{"formula": "P42/nmc-phase Hf0.5Zr0.5O2 with 6.25% Gd and 6.25% Ga cation substitution, compensated by vacancies on 3.12% of the O sites", "case": "stress-free, one quasi-random Hf14Zr14Gd2Ga2O62 cell", "xc": "HSE", "remark": "the same calculation in r2SCAN+rVV10 missed its lab check", "mean static permittivity (at fixed strain)": 30.2, "lowest principal static permittivity (at fixed strain)": 26.3, "middle principal static permittivity (at fixed strain)": 29.2, "highest principal static permittivity (at fixed strain)": 35.0}
{"formula": "Ce-doped monoclinic Hf0.5Zr0.5O2 (P21/c) with 6.25% of cation sites substituted", "case": "clamped to the polar phase's (111) plane at +2% biaxial strain, in its own lowest orientation, one quasi-random Hf15Zr15Ce2O64 cell", "xc": "r2SCAN+rVV10", "remark": "not checked against measurements", "mean static permittivity (at fixed strain)": 20.9, "static permittivity normal to the film (at fixed strain, with its long axis at about 55° to the film's normal, its twofold axis at about 55° to the film's normal and the normal within its obtuse angle)": 21.7, "mean optical permittivity": 5.01, "lowest principal static permittivity (at fixed strain)": 18.0, "middle principal static permittivity (at fixed strain)": 21.8, "highest principal static permittivity (at fixed strain)": 22.9}
{"formula": "anatase-phase TiO2", "case": "(112) film at -2% biaxial strain, space group C2/c, the ideal anatase cell's axes a ≤ b, single domain at 0 K and fixed strain", "xc": "GGA-PBEsol", "remark": "the same calculation in r2SCAN+rVV10 missed its lab check", "mean static permittivity": 48.1, "static permittivity normal to the film": 59.7, "static permittivity along a": 57.8, "static permittivity along b": 57.8, "static permittivity along c": 28.6}
{"formula": "polar Pca2₁ Hf0.5Zr0.5O2 with cation-site fractions of 3.12% In and 3.12% Ta", "case": "stress-free, one quasi-random Hf15Zr15InTaO64 cell", "xc": "GGA-PBEsol", "mean static permittivity (at fixed strain)": 24.4, "static permittivity along the long axis a (at fixed strain)": 21.5, "static permittivity along b (at fixed strain)": 26.9, "static permittivity along the polar axis c (at fixed strain)": 24.8}
{"formula": "(110)-stacked superlattice of MgO and CaO, both in the sodium chloride structure", "case": "3 and 1 cation planes in turn, stress-free, space group Pmmm, pseudocubic axes a ≤ b, single domain at 0 K and fixed strain", "xc": "r2SCAN+rVV10 with PBEsol's Born charges and ε∞", "remark": "not checked against measurements; r2SCAN+rVV10 misses the rise in permittivity seen in real (Be,Mg)O films", "mean static permittivity": 15.9, "static permittivity normal to the layers": 12.7, "static permittivity along a": 14.9, "static permittivity along b": 14.9, "static permittivity along c": 18.0}
{"formula": "Hf0.5Zr0.5O2 (Pca2₁)", "case": "(011) film at -2% biaxial strain, one quasi-random Hf16Zr16O64 cell", "xc": "r²SCAN", "remark": "not checked against measurements", "mean static permittivity (at fixed strain)": 22.5, "static permittivity normal to the film (at fixed strain)": 24.5, "mean optical permittivity": 4.89, "static permittivity along the long axis a (at fixed strain)": 19.2, "static permittivity along b (at fixed strain)": 24.7, "static permittivity along the polar axis c (at fixed strain)": 23.5}
{"formula": "P21/c monoclinic phase of ZrO2 with Be dopants at 6.25% of cation sites and charge-neutralizing O vacancies at 3.12% of sites", "case": "stress-free, one quasi-random Zr30Be2O62 cell", "xc": "GGA-PBEsol", "mean static permittivity (at fixed strain)": 19.1, "lowest principal static permittivity (at fixed strain)": 16.3, "middle principal static permittivity (at fixed strain)": 19.7, "highest principal static permittivity (at fixed strain)": 21.2}
{"formula": "undoped tetragonal Hf0.5Zr0.5O2 (P42/nmc) with charge-uncompensated vacancies on 1.56% of O sites", "case": "clamped to the polar phase's (001) plane at 0% biaxial strain, in its own lowest orientation, one quasi-random Hf16Zr16O63 cell", "xc": "GGA-PBEsol", "remark": "the same calculation in r2SCAN+rVV10 missed its lab check", "mean static permittivity (at fixed strain)": 76.0, "static permittivity normal to the film (at fixed strain, with its fourfold axis in the film's plane)": 105.4, "lowest principal static permittivity (at fixed strain)": 18.7, "middle principal static permittivity (at fixed strain)": 94.4, "highest principal static permittivity (at fixed strain)": 114.9}
{"formula": "rutile-type TiO2", "case": "(111) film strained 25% of the way to the lattice of RhO2, space group Cmmm, the ideal rutile cell's axes a ≤ b, single domain at 0 K and fixed strain", "xc": "DFT-LDA", "remark": "the same calculation in r2SCAN+rVV10 missed its lab check; undoped rutile TiO2 comes out much too soft", "mean static permittivity": 247, "static permittivity normal to the film": 295, "static permittivity along a": 204, "static permittivity along b": 204, "static permittivity along c": 333}
{"formula": "anatase-phase TiO2 with 2 Y substituted for Ti and 1 O atom removed in a cell of 8 formula units", "case": "lowest arrangement found, stress-free, space group P1, the ideal anatase cell's axes a ≤ b, single domain at 0 K and fixed strain", "xc": "GGA-PBEsol", "remark": "the same calculation in r2SCAN+rVV10 missed its lab check; the anatase cell is probably only metastable; the anatase cell is partly reconstructed", "mean static permittivity": 21.6, "static permittivity along a": 18.8, "static permittivity along b": 24.3, "static permittivity along c": 21.7}
{"formula": "P42/nmc-phase Hf0.5Zr0.5O2 with 6.25% Y and 6.25% Ga cation substitution, compensated by vacancies on 3.12% of the O sites", "case": "stress-free, one quasi-random Hf14Zr14Y2Ga2O62 cell", "xc": "r²SCAN", "remark": "the same calculation in r2SCAN+rVV10 missed its lab check; the tetragonal cell is distorted, and is tetragonal only on average; the cell is held, and may deform if free", "mean static permittivity (at fixed strain)": 33.6, "lowest principal static permittivity (at fixed strain)": 21.4, "middle principal static permittivity (at fixed strain)": 38.2, "highest principal static permittivity (at fixed strain)": 41.1}
{"formula": "polar orthorhombic (Pca21) HfO2 with Sc on 3.12% of the cation sites and F on 1.56% of the anion sites", "case": "stress-free, one quasi-random Hf31ScO63F cell", "xc": "DFT-LDA", "mean static permittivity (at fixed strain)": 20.8, "static permittivity along the long axis a (at fixed strain)": 18.8, "static permittivity along b (at fixed strain)": 22.9, "static permittivity along the polar axis c (at fixed strain)": 20.9}
{"formula": "polar orthorhombic (Pca21) Hf0.5Zr0.5O2 with La on 12.5% of the cation sites and W on 6.25% of the cation sites", "case": "stress-free, one quasi-random Hf13Zr13La4W2O64 cell", "xc": "r2SCAN+rVV10", "mean static permittivity (at fixed strain)": 28.1, "static permittivity along the long axis a (at fixed strain)": 22.0, "static permittivity along b (at fixed strain)": 32.1, "static permittivity along the polar axis c (at fixed strain)": 30.2}
{"formula": "P21/c Hf0.5Zr0.5O2 with 12.5% of the cations replaced by Y and 6.25% by W", "case": "stress-free, one quasi-random Hf13Zr13Y4W2O64 cell", "xc": "DFT-LDA", "mean static permittivity (at fixed strain)": 19.4, "lowest principal static permittivity (at fixed strain)": 15.6, "middle principal static permittivity (at fixed strain)": 20.3, "highest principal static permittivity (at fixed strain)": 22.3}
{"formula": "tetragonal (P42/nmc) Hf0.5Zr0.5O2:Sc with Sc at a cation-site fraction of 6.25% and compensating V_O at an O-site fraction of 1.56%", "case": "clamped to the polar phase's (111) plane at +2% biaxial strain, in its own lowest orientation, one quasi-random Hf15Zr15Sc2O63 cell", "xc": "r²SCAN", "remark": "the same calculation in r2SCAN+rVV10 missed its lab check; the tetragonal cell is distorted, and is tetragonal only on average", "mean static permittivity (at fixed strain)": 37.5, "static permittivity normal to the film (at fixed strain, with its fourfold axis at about 55° to the film's normal)": 26.4, "lowest principal static permittivity (at fixed strain)": 19.8, "middle principal static permittivity (at fixed strain)": 32.5, "highest principal static permittivity (at fixed strain)": 60.1}
{"formula": "Ge/Ti co-doped tetragonal Hf0.5Zr0.5O2 (P42/nmc) with 6.25% Ge and 6.25% Ti on the cation sites", "case": "stress-free, one quasi-random Hf14Zr14Ge2Ti2O64 cell", "xc": "GGA-PBEsol", "remark": "the same calculation in r2SCAN+rVV10 missed its lab check; the tetragonal cell is distorted, and is tetragonal only on average; the cell is held, and may deform if free; functionals disagree widely", "mean static permittivity (at fixed strain)": 45.7, "lowest principal static permittivity (at fixed strain)": 20.8, "middle principal static permittivity (at fixed strain)": 47.2, "highest principal static permittivity (at fixed strain)": 69.2}
{"formula": "tetragonal (P42/nmc) ZrO2 with Zn on 3.12% of the cation sites and W on 3.12% of the cation sites", "case": "stress-free, one quasi-random Zr30ZnWO64 cell", "xc": "DFT-LDA", "remark": "the same calculation in r2SCAN+rVV10 missed its lab check", "mean static permittivity (at fixed strain)": 43.2, "lowest principal static permittivity (at fixed strain)": 22.0, "middle principal static permittivity (at fixed strain)": 53.0, "highest principal static permittivity (at fixed strain)": 54.6}
{"formula": "tetragonal (P42/nmc) ZrO2 doped with 3.12 at.% Te (cation basis)", "case": "stress-free, one quasi-random Zr31TeO64 cell", "xc": "DFT-LDA", "remark": "the same calculation in r2SCAN+rVV10 missed its lab check", "mean static permittivity (at fixed strain)": 49.0, "lowest principal static permittivity (at fixed strain)": 27.1, "middle principal static permittivity (at fixed strain)": 53.4, "highest principal static permittivity (at fixed strain)": 66.6}
{"formula": "polar Pca2₁ HfO2 with cation-site fractions of 6.25% Al and 6.25% Nb", "case": "(001) film at -2% biaxial strain, one quasi-random Hf28Al2Nb2O64 cell", "xc": "GGA-PBEsol", "remark": "not checked against measurements", "mean static permittivity (at fixed strain)": 21.7, "static permittivity normal to the film (at fixed strain)": 22.6, "mean optical permittivity": 5.21, "static permittivity along the long axis a (at fixed strain)": 19.3, "static permittivity along b (at fixed strain)": 23.2, "static permittivity along the polar axis c (at fixed strain)": 22.6}
{"formula": "perovskite phase of CaTiO3", "case": "(001) film at -2% biaxial strain, space group Pm, pseudocubic axes a ≤ b, single domain at 0 K and fixed strain", "xc": "GGA-PBEsol", "remark": "the same calculation in r2SCAN+rVV10 missed its lab check; functionals disagree over twofold along one direction; the cell is polar, so this may be a frozen ferroelectric's response; r2SCAN+rVV10 overestimates undoped CaTiO3's permittivity", "mean static permittivity": 71.1, "static permittivity normal to the film": 58.6, "static permittivity along a": 76.6, "static permittivity along b": 78.1, "static permittivity along c": 58.6}
{"formula": "perovskite SrHfO3", "case": "(111) film at 0% biaxial strain, space group Pnma, pseudocubic axes a ≤ b ≤ c, single domain at 0 K and fixed strain", "xc": "r2SCAN+rVV10 with PBEsol's Born charges and ε∞", "remark": "not checked against measurements", "mean static permittivity": 27.7, "static permittivity normal to the film": 29.0, "static permittivity along a": 28.2, "static permittivity along b": 27.4, "static permittivity along c": 27.4}
{"formula": "rutile TiO2 with 2 Al for Ti and 1 O vacancy in 16 formula units", "case": "lowest arrangement found, (101) film strained 50% of the way to the lattice of MoO2, space group P1, the ideal rutile cell's axes, single domain at 0 K and fixed strain", "xc": "DFT-LDA", "remark": "the same calculation in r2SCAN+rVV10 missed its lab check; the rutile cell can't hold a distortion that may lower it; for one orientation of the dopants; the cell is polar, so this may be a frozen ferroelectric's response; undoped rutile TiO2 comes out much too soft", "mean static permittivity": 137, "static permittivity normal to the film": 182, "static permittivity along a": 89.5, "static permittivity along b": 108, "static permittivity along c": 212}
{"formula": "Al,Ga-codoped polar orthorhombic (Pca2_1) ZrO2 with Al on 6.25% and Ga on 6.25% of the cation sites and compensating vacancies on 3.12% of the O sites", "case": "stress-free, one quasi-random Zr28Al2Ga2O62 cell", "xc": "DFT-LDA", "remark": "the polar phase is strongly distorted", "mean static permittivity (at fixed strain)": 31.7, "static permittivity along the long axis a (at fixed strain)": 21.0, "static permittivity along b (at fixed strain)": 29.2, "static permittivity along the polar axis c (at fixed strain)": 44.9}
{"formula": "polar orthorhombic (Pca21) HfO2 with Y on 12.5% of the cation sites and compensating vacancies on 3.12% of the O sites", "case": "(001) film at 0% biaxial strain, one quasi-random Hf28Y4O62 cell", "xc": "r²SCAN", "remark": "not checked against measurements", "mean static permittivity (at fixed strain)": 22.0, "static permittivity normal to the film (at fixed strain)": 24.0, "mean optical permittivity": 4.56, "static permittivity along the long axis a (at fixed strain)": 19.2, "static permittivity along b (at fixed strain)": 22.7, "static permittivity along the polar axis c (at fixed strain)": 24.0}